Computed values

[DD-RSH-CAM] ordered In0.125Al0.875N (Cm), cadmium incorporated on the indium sublattice (Cd_In), ordered alloy: distance from the Cd atom to its nearest neighbour, N (charge -1) = 2.15 Å, displacement of the Cd atom from the lattice site (charge -1) = 0.03 Å
[r2SCAN] α-silicon nitride, cadmium incorporated on the silicon sublattice (Cd_Si), substitutional on Wyckoff letter c (multiplicity 6), nitrogen coordination number 4, mean neighbour distance 1.73 Å (remark: this charge state isn't settled): distance from the Cd atom to its nearest neighbour, N (charge +1) = 2.05 Å, displacement of the Cd atom from the lattice site (charge +1) = 0.10 Å, distance from the Cd atom to its nearest neighbour, N (charge -4) = 2.07 Å, displacement of the Cd atom from the lattice site (charge -4) = 0.10 Å